First-principles data

hexagonal perovskite NiRbCl3; rev-vdW-DF2+U; magnetic moment per atom: 0.40 Bohr magnetons per atom
Ni5PtFe2 (Pmm2, No. 25), ε_[001] = +3%, uniaxial; PBEsol; magnetic moment per atom: 1.16 Bohr magnetons per atom
rocksalt AlP; GFN1-xTB (tight binding); K_0: 87 GPa [experiment: AlP (F-43m): bulk modulus 95 GPa]
EuSnNSb (P3m1); PBE; V/N: 24.7 Å^3/atom
Ge2Si (P3m1, No. 156), ε_[11-20] = -0.75%, uniaxial; GFN1-xTB (tight binding); elastic strain energy: 0.436 meV atom⁻¹; uniaxial stress σ (positive in tension): -0.791 GPa
W2VTiN2 (C222, No. 21); PBE; V/N: 11.7 Å^3/atom
YTe (P-6m2, No. 187), (0001) in-plane biaxial strain of +0.75%; PBE; out-of-plane strain normal to (0001): -0.478 %
Co6SrEu2P6 (Immm, No. 71); PBE+U; V/N: 16.4 Å^3/atom
AgNaN2O4 (Cm, No. 8); SevenNet-l3i5+D3(BJ) (machine-learned potential) (remark: doubtful: it relaxed to a cell whose proportions differ from the given one's by over 8%); formation energy: -0.57 eV per atom
NaLiClBr (R3m, No. 160), (0001) in-plane biaxial strain of +1.5%; PBE+D3; V/N: 21.7 Å^3/atom
Pd6Eu6P17 (I-43m, No. 217); PBE+U; largest local spin magnetic moment μ_spin: 6.670 μB
HfTiO4 (Pmma, No. 51); PBE (remark: without LO-TO splitting); maximum zone-center phonon frequency (no LO-TO splitting): 980 cm⁻¹
GeSiO4 (P-421m), at 2.5 GPa; PBEsol; V/N: 8.6 Å^3/atom
MgGePSb (R3m, No. 160); PET-OMAD-S (machine-learned potential); C11: 22.03 GPa; C12: 69.50 GPa; C13: 38.36 GPa; C33: 86.05 GPa; C44: 13.15 GPa
PbGe2Si3N8 (Pm); PBEsol; crystal density: 5.454 g/cm³; average nearest-neighbour interatomic distance: 1.794 angstrom; cell parameter a: 7.729 angstrom; unit-cell parameter b: 3.055 angstrom; c-axis lattice parameter: 7.945 angstrom; conventional unit cell angle β: 117.0 deg
Cu (Fm-3m); PBE; average DOS within approximately ±0.2 eV of the Fermi level: 0.287 states/eV per atom; ⟨v_F⟩: 11.33 10⁵ m/s
CdPbSeTe (R3m, No. 160), lattice fixed to that of PbZnSeTe; HSE06@PBE; calculated smallest valence-to-conduction band gap at the same k-point: 0.689 eV
Hf2NbTi5Si8 (Pmm2), +1.2% biaxial strain in the (010) plane; PBEsol; average DOS within approximately ±0.4 eV of the Fermi level: 0.574 states/eV per atom; elastic strain energy: 2.054 meV atom⁻¹; ⟨σ_∥⟩ (tension positive): 1.853 GPa
NiCdO4 (Amm2), at 5 GPa; vdW-DF-C09; magnetic moment per atom: 0.03 Bohr magnetons per atom
Pt2ThGe2 (I4/mmm, No. 139); r2SCAN+SOC (remark: doubtful: it includes the strain energy of another functional's geometry); formation energy: -0.85 eV per atom
MoWTe4, freestanding sheet; WC; calculated smallest valence-to-conduction band gap at the same k-point: 1.180 eV
Ge7Si5 (P3m1, No. 156), (10-10) in-plane biaxial strain of -3%; PBEsol; elastic strain energy: 22.59 meV atom⁻¹; ⟨σ_∥⟩ (tension positive): -5.788 GPa
In2ScBN4 (P3m1, No. 156); PBEsol; wavenumber of the lowest-lying optical phonon at the Brillouin zone centre (negative if imaginary): -332.6 cm⁻¹
MnRh3B2C2 (P-6m2); PBE; average DOS within approximately ±0.2 eV of the Fermi level: 0.285 states/eV per atom
SnNiAu2 (Fm-3m, No. 225); LDA; V/N: 16.1 Å^3/atom
CoLu2Si4O12 (C2/m, No. 12); r²SCAN; magnetic moment per atom: 0.16 Bohr magnetons per atom
BiYH2O4 (Pm, No. 6); PBE; electron band mass: 0.52 mₑ
Zn5CdS5Se (P3m1, No. 156), (10-10) in-plane biaxial strain of -1.6%; PET-OMat-S (machine-learned potential); V/N: 21.3 Å^3/atom
Sn2CdPbS4 (C2/m, No. 12); GLLB-SC; directionally averaged hole effective mass (harmonic mean): 0.258 mₑ
TiMoWSi3 (Amm2, No. 38); r²SCAN; average DOS within approximately ±0.2 eV of the Fermi level: 0.135 states/eV per atom
Au2PdPt (P2/m, No. 10); PET-MAD-S 1.6 (machine-learned potential); wavenumber of the lowest-lying optical phonon at the Brillouin zone centre (negative if imaginary): 33.60 cm⁻¹
TiN, (110) in-plane biaxial strain of +2%; PET-MAD-S 1.6 (machine-learned potential); elastic strain energy: 11.45 meV atom⁻¹; ⟨σ_∥⟩ (tension positive): 9.361 GPa